DFT results

Formula & Case & Theory & Magnetic moment within the N's atomic spheres (at 3.53 fs) [μB] & Magnetic moment within the N's atomic spheres (at 7.41 fs) [μB] & Magnetic moment within the N's atomic spheres (at 11.01 fs) [μB] & Magnetic moment within the N's atomic spheres (at 15.86 fs) [μB] & Magnetic moment within the N's atomic spheres (at 21.78 fs) [μB] & Magnetic moment within the N's atomic spheres (at 27.89 fs) [μB] \\
\hline
TiN(111), with a full layer of F in the places of the next N & recoil ejection of N from the surface, N sitting 2.45 Å below the top atom, 6-fold coordinated to substrate Ti, one run after a 17.59 eV kick straight out along the normal, lateral cell area 0.93 nm², 0 K & r2SCAN molecular dynamics & 0.00 & 0.00 & 0.00 & 0.00 & 0.75 & 1.21 \\